| formula | space group | experiment | functional | bulk modulus [GPa] |
|---|---|---|---|---|
| ZnSe | P63/mmc | ZnSe (zincblende, F-43m): bulk modulus = 62 GPa (ultrasonic) | PBEsol | 83 |